Pb4SSeTe2 in R-3m | LDA (remark: without LO-TO splitting) | highest-frequency Γ mode without LO–TO splitting 191 1/cm
Zr₆AlGa₂C₃ in C2/m, monoclinic | HSE06 | ΔE_f -0.83 eV/atom
Nb₃SnS₈ in P-3m1, trigonal | optPBE-vdW | average DOS within approximately ±0.4 eV of the Fermi level 0.462 states/eV per atom
Sb₃AsS₂Se₄ in Cm, monoclinic | LDA | ΔE_f -0.24 eV/atom